[DFT (LDA)] tetragonal TaMoCo5Pt [P4/mmm]: density of states within about 0.2 eV of the Fermi energy = 0.913 states/eV per atom, spin polarization P close to the Fermi level = -4.60 %, largest local spin magnetic moment μ_spin = 0.205 μ_B
[MEAM (force field)] monoclinic PtCu [C2/m]: ΔE relative to Pmmn = -33.18 meV/atom
[PBEsol+DMFT] RhCo6Pt [P4/mmm], -4.5% biaxial strain in the (100) plane: maximum long-time d-shell magnetic moment in the paramagnetic phase = 0.781 μ_B, max. instantaneous d moment = 1.636 μ_B, quasiparticle mass enhancement 1/Z = 2.111
[r²SCANh] Ag15P4S16Cl3 [I-43d]: computed lowest direct bandgap = 2.498 eV